[LAK with a full core hole on r²SCAN geometries] amorphous Ga-Zn-O with Ga:Zn = 2:1, random O atom, defect-free (remark: such values missed their lab check; a learned potential made the glass): 1σ of the O K-edge XANES centroid (N = 64 sites) = 0.20 eV, normalized first moment of the O K-edge XAS (528 to 548 eV, 1 eV broadening, aligned to the measured ZnO peak), averaged across the 30 sites with bonds to 2 Ga and 1 Zn = 538.70 eV, normalized first moment of the O K-edge XAS (528 to 548 eV, 1 eV broadening, aligned to the measured ZnO peak), averaged across the 4 sites with bonds to 2 Ga and 2 Zn = 538.73 eV, spectral center of mass of the oxygen K-edge XAS within 528–548 eV, after 1 eV broadening and alignment to the measured ZnO peak, mean over the 18 oxygen sites 3-fold coordinated by gallium = 538.82 eV, normalized first moment of the O K-edge XAS (528 to 548 eV, 1 eV broadening, aligned to the measured ZnO peak), averaged across the 7 sites with bonds to 1 Ga and 2 Zn = 538.62 eV, normalized first moment of the O K-edge XAS (528 to 548 eV, 1 eV broadening, aligned to the measured ZnO peak), averaged across the 4 sites with bonds to 1 Ga and 3 Zn = 538.58 eV